[PBEsol on rescaled r2SCAN geometries] copper (Fm-3m, cubic), interstitial-interstitial B–N complex, 108-site supercell, B–N distance 2.87 Å, 2 shared host neighbors, B coordinated by 6 Cu and N by 6 Cu (remark: not checked against measurements; the lone B has another site of nearly the same energy): Eb (positive if bound) = -0.242 eV
[HSE06 on r2SCAN+rVV10 geometries] polar o-phase (Pca21) ZrO2 (010) film with 6 layers of metal ions and vacuum on both sides, peroxide-type oxygen adsorption on both sides, 2 O per side per 27 Å² cell, polar c-axis (remark: not checked against measurements): γ_surf (mean of both faces, relative to the crystal and free O2 at 0 K) = 2.05 J/m^2, E − E_ref (ref.: bulk monoclinic P21/c with isolated O2 at 0 K) = 635.5 meV per cation, bulk energy of the parent phase with respect to monoclinic P21/c bulk = 62.7 meV per cation, adsorption energy per O atom as peroxide, relative to the bare film and O2 (negative if favorable) = 0.258 eV, absolute value of the vacuum-level discontinuity across the film = 0.02 eV, change in ionization potential relative to the bare film (from the bulk VBM, averaged over both surfaces) = 1.83 eV
[optB88-vdW//rev-vdW-DF2] reaction Ni(acac)2* + H* → Ni(acac)* + Hacac* on Ni/Si-terminated NiSi(111), Hacac: acetylacetone (enol), acac: acetylacetonate (remark: this method puts whole depositions too far uphill; an adsorbed state has a lower form, perhaps behind a barrier): reaction energy for separately adsorbed reactants and products = -1.23 eV
[r2SCAN-D4/SMD//B3LYP-D4] the aqueous oxidation of the Si-Si bond of Si(SiH3)(OH)2-SiH3 (a cluster model of silicon) by H2O2 with NH3, 3 further explicit waters, etchant at 1 mol/L, its parts already together, multistep oxidation (remark: this method missed its lab check): Gibbs free energy of association of the separated reactants into the reactant complex at 25 °C = 1.8 kJ mol⁻¹, Gibbs free energy of the first transition state (Si-O bond formation) relative to the separated reactants at 25 °C = 47.0 kJ mol⁻¹, Gibbs free energy change for forming the intermediate adduct from the separated reactants at 25 °C = 19.6 kJ mol⁻¹, ΔG‡ of TS2 for Si–O formation with Si–Si cleavage, O–O cleavage and H transfer at 25 °C, measured from the separated reactants = 9.4 kJ mol⁻¹, free energy of the product complex with respect to the isolated reactants at 25 °C = -528.6 kJ mol⁻¹
[HSE06 on r2SCAN geometries] a-Ga-Zn-O (cation ratio Ga:Zn = 1:2), O atom (bonded to 4 Zn; 3.99 Å from the defect) at interstitial H (charge +1; as a hydroxyl; nearest metals Zn at 2.5 Å, Zn at 2.5 Å, Zn at 2.5 Å, Zn at 2.9 Å and Ga at 2.9 Å) (remark: such values missed their lab check; a learned potential made the glass): ¹⁷O quadrupolar coupling constant C_Q = 2.84 MHz
[transition-state theory on ωB97M(2)//PBE0-D3(BJ) with Lindemann falloff] gas-phase reaction Nb(N(CH3)2)5 → Nb(CH3NCH2)(N(CH3)2)3 + HN(CH3)2 (remark: the same calculation in ωB97M-V missed its lab check on main-group rates): common logarithm of the gas-phase rate coefficient in s⁻¹ at 300 °C, N2 pressure 100 Pa = 1.4
[LAK with a full core hole on r2SCAN geometries] amorphous InGaZnO4 (cooled at 3 K/ps), O atom (neighbours Zn at 1.98 Å (which has 4 O), In at 2.13 Å (6 O), Ga at 2.18 Å (5 O), In at 2.20 Å (6 O)), defect-free, quenched sample 1, 1 eV broadening, energy scale calibrated to ZnO's measured peak (remark: such values missed their lab check; a learned potential made the glass): O K-edge absorption onset at a cross section of 0.25 Mb = 532.11 eV, centroid energy of the O K-edge absorption spectrum between 528 and 548 eV = 538.18 eV, O K-edge XAS peak position (1st of 2 peaks) = 533.8 eV, energy position of oxygen K-edge XANES peak 2 of 2 = 538.5 eV
[r2SCAN-D4/SMD//B3LYP-D4] HF-mediated Sn–O bond scission in aqueous Sn(CH3)(OH)2-OSn(OH)2CH3 (a molecular model of a tin-oxo photoresist), microsolvated by 3 extra waters, 1 mol/L etchant, metal binds the entering ligand first (remark: this method missed its lab check; includes the metal's uptake of water; the metal may hold too few waters; forms with a further bridge, which can be much lower, were left out): IM3 free energy (ΔG) measured from the separate reactants at 25 °C with a new group other than water attached to the metal before bond cleavage = -26.0 kJ mol⁻¹, free energy of the product complex with respect to the isolated reactants at 25 °C = -30.7 kJ mol⁻¹